At the r2SCAN meta-GGA level, Ga3Al2N3Sb2 in Cm shows an electronic DOS in a window of about ±0.4 eV centered on the Fermi energy of 0.103 states/eV per atom.